First-principles data

## orthorhombic Mg4Zn4S3O2SeTe2 (space group Pmm2, #25)
LAK results
remark: doubtful: it includes the strain energy of another functional's geometry
ΔH_mix relative to Zn8S3O2SeTe2 (Pmm2) and Mg8S3O2SeTe2 (Pmm2): 9.200 meV per atom

## Mg6Zn2S3O2SeTe2 (space group Pmm2)
MS0 results
remark: doubtful: it includes the strain energy of another functional's geometry
ΔH_mix relative to Zn8S3O2SeTe2 (Pmm2) and Mg8S3O2SeTe2 (Pmm2): 49.32 meV per atom